Computed values

| Crystal | Symmetry | Case | Functional | Remark | Result |
|---|---|---|---|---|---|
| BiSbTe$_3$ | P2/m, monoclinic | Bi-site Nb, an ordered alloy | r2SCAN+rVV10 with HSE06 band edges | an unsure finite-size correction; a charge may not be stable; this method missed its lab check on levels | zero-phonon energy for hole capture at a centre of charge 0 0.33 eV; Franck-Condon shift d$_{FC}$ for capture of a hole by a center of charge 0 0.10 eV; FWHM at room temperature of the luminescence from hole capture by a centre of charge 0 0.17 eV |
| ceria (ceric oxide) | - | Ce-site Rh | r2SCAN with HSE06 band edges | - | ZPL energy for electron capture by the +1 charge state 1.96 eV |
| rocksalt magnesium monoxide | - | O-site B | HSE06 | - | ZPL energy for electron capture by the +4 charge state 4.42 eV; lattice relaxation energy for electron capture by the +4 charge state 1.43 eV; luminescence band maximum for radiative capture of an electron by the defect with charge +4 3.00 eV; luminescence band width at room temperature for capture of an electron by the defect with charge +4 0.74 eV |
| ordered Mg$_{0.125}$Zn$_{0.875}$Se | F$\bar{4}$3m, cubic | Zn-site As, an ordered alloy, on the 4b site with 4 Se neighbours at a mean 2.47 Å | r2SCAN with HSE06 band edges | - | zero-phonon energy for hole capture at a centre of charge 0 1.74 eV; Franck-Condon shift d$_{FC}$ for capture of a hole by a center of charge 0 0.76 eV; ⟨ħω⟩ (h⁺ capture, initial q = 0) 12 meV; lower-bound estimate of the Huang–Rhys parameter S for hole trapping in charge state 0 61.4; crossing-point barrier for nonradiative multiphonon hole capture by the center in charge state 0 0.32 eV; FWHM at room temperature of the luminescence from hole capture by a centre of charge 0 0.47 eV |
| ordered In$_{0.25}$Al$_{0.75}$As | P$\bar{4}$3m, cubic | In-site P, an ordered alloy | r2SCAN with HSE06 band edges | - | zero-phonon energy for hole capture at a centre of charge 0 1.20 eV; Franck-Condon shift d$_{FC}$ for capture of a hole by a center of charge 0 0.15 eV; ⟨ħω⟩ (h⁺ capture, initial q = 0) 31 meV; lower-bound estimate of the Huang–Rhys parameter S for hole trapping in charge state 0 4.8; crossing-point barrier for nonradiative multiphonon hole capture by the center in charge state 0 1.86 eV; FWHM at room temperature of the luminescence from hole capture by a centre of charge 0 0.22 eV |
| cubic SrTiO3 | Pm-3m | vanadium (V, which isn't a vacancy) on Ti's site | DD-RSH-CAM | a charge may not be stable; this method missed its lab check on levels | zero-phonon energy for hole capture at a centre of charge -1 2.43 eV; Franck-Condon shift d$_{FC}$ for capture of a hole by a center of charge -1 1.17 eV; ⟨ħω⟩ (h⁺ capture, initial q = -1) 89 meV; lower-bound estimate of the Huang–Rhys parameter S for hole trapping in charge state -1 13.2; crossing-point barrier for nonradiative multiphonon hole capture by the center in charge state -1 0.34 eV; peak photon energy emitted if hole capture by the -1 charge state is radiative 1.26 eV |
| rhombohedral lanthanum aluminium oxide | - | interstitial Zn | DD-RSH-CAM | a lower state may be missing; this method missed its lab check on levels | zero-phonon energy for hole capture at a centre of charge +1 5.04 eV; Franck-Condon shift d$_{FC}$ for capture of a hole by a center of charge +1 0.93 eV; ⟨ħω⟩ (h⁺ capture, initial q = +1) 58 meV; lower-bound estimate of the Huang–Rhys parameter S for hole trapping in charge state +1 15.9; crossing-point barrier for nonradiative multiphonon hole capture by the center in charge state +1 4.57 eV; peak photon energy emitted if hole capture by the +1 charge state is radiative 4.12 eV |
| antiferroelectric lead(II) zirconate | - | interstitial Au | r2SCAN with HSE06 band edges | a lower state may be missing; the carriers may be the host's own | zero-phonon energy for hole capture at a centre of charge -1 2.21 eV; Franck-Condon shift d$_{FC}$ for capture of a hole by a center of charge -1 0.77 eV; ⟨ħω⟩ (h⁺ capture, initial q = -1) 44 meV; lower-bound estimate of the Huang–Rhys parameter S for hole trapping in charge state -1 17.7; crossing-point barrier for nonradiative multiphonon hole capture by the center in charge state -1 0.67 eV; FWHM at room temperature of the luminescence from hole capture by a centre of charge -1 0.52 eV |
| rhombohedral dibismuth tritelluride | - | Bi-site W | r2SCAN+rVV10 with HSE06 band edges | a charge may not be stable; this method missed its lab check on levels | ZPL energy for electron capture by the +1 charge state 0.57 eV; lattice relaxation energy for electron capture by the +1 charge state 0.09 eV; luminescence band width at room temperature for capture of an electron by the defect with charge +1 0.16 eV |
| zinc-blende ZnS | F-43m | N on S's site | DD-RSH-CAM | not converged with the cell's size; a lower state may be missing; this method missed its lab check on levels | ZPL energy for electron capture by the 0 charge state 3.30 eV; lattice relaxation energy for electron capture by the 0 charge state 0.81 eV; average phonon energy for electron capture in charge state 0 33 meV; Huang–Rhys factor (lower bound) for electron capture in the 0 charge state 24.5; classical NMP barrier (e⁻ capture, initial charge state 0) 1.92 eV; luminescence band maximum for radiative capture of an electron by the defect with charge 0 2.49 eV |
| zincblende Ge$_{0.5}$Si$_{0.5}$ | F$\bar{4}$3m, cubic | Si-site Ca | HSE06 | a charge may not be stable | zero-phonon energy for hole capture at a centre of charge -2 0.62 eV |
| ordered ZnSe$_{0.25}$S$_{0.75}$ | P$\bar{4}$3m, cubic | interstitial B, an ordered alloy | r2SCAN with HSE06 band edges | a lower state may be missing; an unsure finite-size correction | zero-phonon energy for hole capture at a centre of charge +2 1.53 eV; Franck-Condon shift d$_{FC}$ for capture of a hole by a center of charge +2 0.72 eV; ⟨ħω⟩ (h⁺ capture, initial q = +2) 44 meV; lower-bound estimate of the Huang–Rhys parameter S for hole trapping in charge state +2 16.4; crossing-point barrier for nonradiative multiphonon hole capture by the center in charge state +2 0.23 eV; FWHM at room temperature of the luminescence from hole capture by a centre of charge +2 0.50 eV |
| Pb$_2$ZrTiO$_6$ (lead zirconate titanate 50/50) | R3m, rhombohedral | Zr-site Mn | r2SCAN with HSE06 band edges | this method missed its lab check on levels | zero-phonon energy for hole capture at a centre of charge -1 1.97 eV; Franck-Condon shift d$_{FC}$ for capture of a hole by a center of charge -1 1.15 eV; ⟨ħω⟩ (h⁺ capture, initial q = -1) 58 meV; crossing-point barrier for nonradiative multiphonon hole capture by the center in charge state -1 0.15 eV; FWHM at room temperature of the luminescence from hole capture by a centre of charge -1 0.68 eV |
| Ge4SeS3 | P-1 | Rh on Ge's site, an ordered alloy, on the 2i site with 2 S + 1 Se neighbours at a mean 2.48 Å | HSE06 | a lower state may be missing | zero-phonon energy for hole capture at a centre of charge -1 0.82 eV; Franck-Condon shift d$_{FC}$ for capture of a hole by a center of charge -1 0.42 eV; ⟨ħω⟩ (h⁺ capture, initial q = -1) 18 meV; lower-bound estimate of the Huang–Rhys parameter S for hole trapping in charge state -1 23.2; crossing-point barrier for nonradiative multiphonon hole capture by the center in charge state -1 0.10 eV; peak photon energy emitted if hole capture by the -1 charge state is radiative 0.40 eV |
| c-boron nitride | - | B-site Mn | HSE06 | this method missed its lab check on levels | ZPL energy for electron capture by the 0 charge state 2.91 eV; lattice relaxation energy for electron capture by the 0 charge state 0.61 eV; average phonon energy for electron capture in charge state 0 131 meV; Huang–Rhys factor (lower bound) for electron capture in the 0 charge state 4.6; classical NMP barrier (e⁻ capture, initial charge state 0) 2.19 eV; luminescence band maximum for radiative capture of an electron by the defect with charge 0 2.30 eV |
| cubic dysprosium sesquioxide | - | Dy-site Ag, on the 8a site with 6 O neighbours at a mean 2.28 Å | r2SCAN with HSE06 band edges | - | ZPL energy for electron capture by the -1 charge state 2.84 eV; lattice relaxation energy for electron capture by the -1 charge state 1.08 eV; average phonon energy for electron capture in charge state -1 51 meV; Huang–Rhys factor (lower bound) for electron capture in the -1 charge state 21.1; classical NMP barrier (e⁻ capture, initial charge state -1) 0.72 eV; luminescence band width at room temperature for capture of an electron by the defect with charge -1 0.64 eV |
| ordered Mg$_{0.5}$Zn$_{0.5}$O | Pmc2$_1$, orthorhombic | Zn-site Ru, an ordered alloy | DD-RSH-CAM | - | zero-phonon energy for hole capture at a centre of charge 0 3.54 eV; Franck-Condon shift d$_{FC}$ for capture of a hole by a center of charge 0 1.74 eV; ⟨ħω⟩ (h⁺ capture, initial q = 0) 54 meV; lower-bound estimate of the Huang–Rhys parameter S for hole trapping in charge state 0 32.5; crossing-point barrier for nonradiative multiphonon hole capture by the center in charge state 0 0.47 eV; peak photon energy emitted if hole capture by the 0 charge state is radiative 1.80 eV |
| ordered Ga$_{0.25}$Al$_{0.75}$P | P$\bar{4}$3m, cubic | Al-site Na, an ordered alloy | HSE06 | - | ZPL energy for electron capture by the -1 charge state 1.22 eV; lattice relaxation energy for electron capture by the -1 charge state 0.33 eV; average phonon energy for electron capture in charge state -1 35 meV; Huang–Rhys factor (lower bound) for electron capture in the -1 charge state 9.4; classical NMP barrier (e⁻ capture, initial charge state -1) 0.61 eV; luminescence band maximum for radiative capture of an electron by the defect with charge -1 0.90 eV |
| HfSiO$_4$ (hafnium(IV) silicate) | I4$_1$/amd, tetragonal | Hf-site Cu | HSE06 | this method missed its lab check on levels | zero-phonon energy for hole capture at a centre of charge -3 5.31 eV; Franck-Condon shift d$_{FC}$ for capture of a hole by a center of charge -3 0.96 eV; ⟨ħω⟩ (h⁺ capture, initial q = -3) 79 meV; lower-bound estimate of the Huang–Rhys parameter S for hole trapping in charge state -3 12.2; crossing-point barrier for nonradiative multiphonon hole capture by the center in charge state -3 4.90 eV; peak photon energy emitted if hole capture by the -3 charge state is radiative 4.35 eV |
| Si2CN4 | Aea2 | Nb on Si's site | r2SCAN with HSE06 band edges | this method missed its lab check on levels | ZPL energy for electron capture by the +1 charge state 3.00 eV; lattice relaxation energy for electron capture by the +1 charge state 0.75 eV; average phonon energy for electron capture in charge state +1 112 meV; classical NMP barrier (e⁻ capture, initial charge state +1) 1.69 eV; luminescence band width at room temperature for capture of an electron by the defect with charge +1 0.69 eV |
| MgZn3Se4 | P-43m | interstitial Pd, an ordered alloy | DD-RSH-CAM | a lower state may be missing; this method missed its lab check on levels | ZPL energy for electron capture by the +1 charge state 2.06 eV; lattice relaxation energy for electron capture by the +1 charge state 0.70 eV; luminescence band maximum for radiative capture of an electron by the defect with charge +1 1.37 eV; luminescence band width at room temperature for capture of an electron by the defect with charge +1 0.45 eV |
| luzonite Ga$_{0.75}$Al$_{0.25}$As | - | Al-site Na, an ordered alloy | DD-RSH-CAM | - | ZPL energy for electron capture by the -1 charge state 1.09 eV; lattice relaxation energy for electron capture by the -1 charge state 0.24 eV; average phonon energy for electron capture in charge state -1 19 meV; Huang–Rhys factor (lower bound) for electron capture in the -1 charge state 12.7; classical NMP barrier (e⁻ capture, initial charge state -1) 0.78 eV; luminescence band maximum for radiative capture of an electron by the defect with charge -1 0.86 eV |
| orthorhombic diantimony triselenide | Pnma, orthorhombic | interstitial Ru | r2SCAN+rVV10 with HSE06 band edges | a lower state may be missing | zero-phonon energy for hole capture at a centre of charge -2 0.76 eV; Franck-Condon shift d$_{FC}$ for capture of a hole by a center of charge -2 0.28 eV; ⟨ħω⟩ (h⁺ capture, initial q = -2) 13 meV; crossing-point barrier for nonradiative multiphonon hole capture by the center in charge state -2 0.20 eV; FWHM at room temperature of the luminescence from hole capture by a centre of charge -2 0.29 eV |
| stibnite diantimony trisulfide | - | interstitial Ni | r2SCAN+rVV10 with HSE06 band edges | a lower state may be missing | zero-phonon energy for hole capture at a centre of charge 0 0.94 eV; Franck-Condon shift d$_{FC}$ for capture of a hole by a center of charge 0 0.25 eV; ⟨ħω⟩ (h⁺ capture, initial q = 0) 24 meV; lower-bound estimate of the Huang–Rhys parameter S for hole trapping in charge state 0 10.6; crossing-point barrier for nonradiative multiphonon hole capture by the center in charge state 0 0.46 eV; FWHM at room temperature of the luminescence from hole capture by a centre of charge 0 0.28 eV |
| Ga3AlP4 | P-43m | Cr on Al's site, an ordered alloy | HSE06 | this method missed its lab check on levels | ZPL energy for electron capture by the 0 charge state 1.15 eV; lattice relaxation energy for electron capture by the 0 charge state 0.20 eV; average phonon energy for electron capture in charge state 0 33 meV; Huang–Rhys factor (lower bound) for electron capture in the 0 charge state 6.0; classical NMP barrier (e⁻ capture, initial charge state 0) 1.13 eV; luminescence band maximum for radiative capture of an electron by the defect with charge 0 0.95 eV |
| tetragonal lead(II) titanate | P4mm, tetragonal | Pb-site Pt | r2SCAN with HSE06 band edges | a charge may not be stable | ZPL energy for electron capture by the +1 charge state 2.79 eV; lattice relaxation energy for electron capture by the +1 charge state 0.88 eV; average phonon energy for electron capture in charge state +1 67 meV; Huang–Rhys factor (lower bound) for electron capture in the +1 charge state 13.2; classical NMP barrier (e⁻ capture, initial charge state +1) 1.04 eV; luminescence band width at room temperature for capture of an electron by the defect with charge +1 0.62 eV |
| cubic lanthanum sesquioxide | - | La-site In, on the 8a site with 6 O neighbours at a mean 2.45 Å | r2SCAN with HSE06 band edges + a polaron self-interaction correction | a charge may not be stable | ZPL energy for electron capture by the +1 charge state 4.18 eV; lattice relaxation energy for electron capture by the +1 charge state 1.17 eV; average phonon energy for electron capture in charge state +1 46 meV; Huang–Rhys factor (lower bound) for electron capture in the +1 charge state 25.3; classical NMP barrier (e⁻ capture, initial charge state +1) 1.93 eV; luminescence band width at room temperature for capture of an electron by the defect with charge +1 0.65 eV |
| GaAl7N8 | Cm | Br on N's site, an ordered alloy, on the 4b site with 3 Al + 1 Ga neighbours at a mean 1.90 Å | r2SCAN with HSE06 band edges | - | zero-phonon energy for hole capture at a centre of charge +1 4.24 eV; Franck-Condon shift d$_{FC}$ for capture of a hole by a center of charge +1 1.26 eV; ⟨ħω⟩ (h⁺ capture, initial q = +1) 71 meV; lower-bound estimate of the Huang–Rhys parameter S for hole trapping in charge state +1 17.6; crossing-point barrier for nonradiative multiphonon hole capture by the center in charge state +1 1.76 eV; FWHM at room temperature of the luminescence from hole capture by a centre of charge +1 0.75 eV |
| ordered Mg$_{0.5}$Zn$_{0.5}$Se | P$\bar{4}$m2, tetragonal | Mg-site Ti, an ordered alloy | DD-RSH-CAM | this method missed its lab check on levels | zero-phonon energy for hole capture at a centre of charge 0 1.98 eV; Franck-Condon shift d$_{FC}$ for capture of a hole by a center of charge 0 0.46 eV; ⟨ħω⟩ (h⁺ capture, initial q = 0) 27 meV; lower-bound estimate of the Huang–Rhys parameter S for hole trapping in charge state 0 17.2; crossing-point barrier for nonradiative multiphonon hole capture by the center in charge state 0 1.28 eV; peak photon energy emitted if hole capture by the 0 charge state is radiative 1.53 eV |
| ZnTe | F-43m | Bi on Te's site | DD-RSH-CAM | this method missed its lab check on levels | ZPL energy for electron capture by the 0 charge state 2.05 eV; lattice relaxation energy for electron capture by the 0 charge state 0.32 eV; average phonon energy for electron capture in charge state 0 20 meV; Huang–Rhys factor (lower bound) for electron capture in the 0 charge state 15.8; classical NMP barrier (e⁻ capture, initial charge state 0) 2.30 eV; luminescence band maximum for radiative capture of an electron by the defect with charge 0 1.72 eV |
| ordered Ga$_{0.875}$Al$_{0.125}$As | F$\bar{4}$3m, cubic | Al-site Ba, an ordered alloy | HSE06 | not checked against measurements | ZPL energy for electron capture by the 0 charge state 0.76 eV; lattice relaxation energy for electron capture by the 0 charge state 0.38 eV; average phonon energy for electron capture in charge state 0 14 meV; Huang–Rhys factor (lower bound) for electron capture in the 0 charge state 26.9; classical NMP barrier (e⁻ capture, initial charge state 0) 0.09 eV; luminescence band maximum for radiative capture of an electron by the defect with charge 0 0.38 eV |
| magnesium aluminium oxide spinel | - | Mg-site Au | r2SCAN with HSE06 band edges | this method missed its lab check on levels | ZPL energy for electron capture by the 0 charge state 3.73 eV; lattice relaxation energy for electron capture by the 0 charge state 1.00 eV; average phonon energy for electron capture in charge state 0 82 meV; classical NMP barrier (e⁻ capture, initial charge state 0) 1.85 eV; luminescence band width at room temperature for capture of an electron by the defect with charge 0 0.71 eV |